Simulation summary

At the rev-vdW-DF2 level, the band of the O-H stretch of hydrogen-bonded OH bonded to Si (one mode per cell) at the reacting site after the step O-H* + O-MoOCl3* → (O)2MoOCl2* + HCl (earlier: MoOCl4 binds at O-H and loses Cl as HCl) on OH-terminated amorphous SiO₂ (4.1 OH nm⁻²) (1.5 nm² surface cell) (remark: not checked against measurements; one small patch, and a learned potential made the glass; the product may have lower forms) shows an infrared intensity (per cell, field normal to the surface) of 13 km/mol.

According to rev-vdW-DF2//r2SCAN+rVV10, the CO/amorphous HfO₂ adsorption system with a bare substrate (adsorbed as the whole molecule, 0.84 per square nanometre) (remark: not checked against measurements; one small patch, and a learned potential made the glass) has an adsorption energy (negative if bound) of -0.72 eV.

At the r2SCAN+rVV10 level, the band of the Si-H stretch of SiH2 bonded to C and Ge (2 modes per cell) at the reacting site after the step SiH3CH3(g) → SiH2CH3* + H* (at two bonded surface atoms (bare Ge and bare Ge)) on otherwise H-terminated Si(110) (1.3 nm² surface cell) (remark: not checked against measurements; the product may have lower forms) shows an infrared intensity (per cell, field normal to the surface) of 4.3 km/mol.